Q: What does HSE06+D3(BJ) give for a freestanding sheet of hafnium titanium vanadium selenide HfTi2VSe8 (space group P2/m, No. 10) (1L)?
A: The calculated bandgap energy is 0.00 eV.

Task: estimate the TM result for substitutional scandium on the niobium site (3-fold site) in niobium gallium carbide Nb3GaC2 (space group P63/mmc, No. 194) (substituted fraction x = 1/24).
Answer: density of states within about 0.4 eV of the Fermi energy 0.332 states/eV per atom

Task: estimate the HSE06 result for substitutional germanium on the arsenic site in Sc4AsS2 (space group P21/m, No. 11) (substituted fraction x = 1/4).
Answer: ΔE_sub 0.90 eV

Q: What does PBEsol give for a neutral La-on-Mg antisite in MgLa2Y (space group P4mm) (32-atom cell)?
A: The density of states within about 0.4 eV of the Fermi energy is 1.298 states/eV per atom.

Task: estimate the r2SCAN+rVV10 result for a (100)-oriented surface of palladium silicide Pd2Si (space group P4/nmm, No. 129) (9.3 Å thin film) (remark: doubtful: it includes the strain energy of another functional's geometry).
Answer: E_surf 1.65 J/m²

Q: What does r2SCAN give for μ-Ta6Ni7?
A: The density of states within about 0.4 eV of the Fermi energy is 0.969 states/eV per atom.

Q: What does MS-PBEl give for a neutral carbon interstitial in Ca-Ag-Al compound Ca3Ag2Al7 (space group R-3m, No. 166) (48 atoms per supercell)?
A: The density of states within about 0.4 eV of the Fermi energy is 0.353 states/eV per atom.

Q: What does LDA give for YPt2Si (space group Pnma)?
A: The density of states within about 0.4 eV of the Fermi energy is 0.376 states/eV per atom.